Simulation summary

ScPd2Zn3 (P6/mmm) by DFT-HSE06 -> formation energy from the elements -0.66 eV atom⁻¹
PtSn3S8 (R-3m) by optB86b-vdW (remark: doubtful: it includes the strain energy of another functional's geometry) -> formation energy from the elements -0.55 eV atom⁻¹